Computed values

| Compound | Symmetry | Theory | Density [g/cm³] | Energy above competing phases [meV/atom] | Cohesive energy [eV/atom] |
|---|---|---|---|---|---|
| MgSb2 | I4122 | r2SCAN+rVV10 | 4.82 | 34 | 2.69 |